At the DD-RSH-CAM level, Rb3MgH5 (space group I4/mcm) shows a calculated widest gap near the Fermi level of 5.795 eV and a calculated gap between filled and empty levels of 5.795 eV.

At the rVV10 level, MoV4SSe9 (space group R3m) shows a density of states within about 0.4 eV of the Fermi level of 0.345 states/eV per atom, a spin polarisation near the Fermi level of -37.84 % and a largest spin moment on one atom of 0.925 μB.

According to N12, the (10-11) surface plane of SrAg2Te2 (space group P-3m1) (3.5 Å thin film) has an electron affinity of 3.01 eV.

At the LDA level, neutral Sc_Ta in ScHf2TaC4 (space group P2/m) (32-atom cell, chemical potentials of the pure elements) (remark: doubtful: it includes the strain energy of another functional's geometry) shows a formation energy of 1.14 eV.